Calculated properties

| Crystal | System | Functional | Remark | net Bader charge of the neon atom [e] | Δr<sub>max</sub> of the host atoms [Å] | Glass deformation energy E<sub>def</sub> [eV] | Residual deformation energy of the host after guest removal [eV] |
|---|---|---|---|---|---|---|---|
| amorphous SnO<sub>2</sub> network | one Ne atom, at one cell's bottleneck, in a ring of 4 Sn and 4 O atoms, centred 1.66 Å from the nearest atom of the undisturbed glass, closest contact Ne to O 2.08 Å, at the transition state | r²SCAN+rVV10 | a learned potential made the glass; bonds of the glass change | -0.07 | 1.05 | 0.93 | 0.04 |